First-principles data

* aminated monoclinic HfO2(001), with 3.8 bridging NH2 and 3.8 bridging OH per nm², F atom (bonded to B) of intact adsorbed BF3, coverage 0.95 per nm²: r²SCAN ΔSCF on r²SCAN+rVV10 geometries (remark: not checked against measurements; the surface is metastable, as it has a lower form) F 1s binding energy minus that of F bonded to B in gaseous BF₃ -4.34 eV, ΔBE_initial(F 1s) vs. F bonded to B in BF₃(g) -2.66 eV, screening contribution to the F 1s binding energy shift with respect to F bound to B in gaseous BF₃ -1.68 eV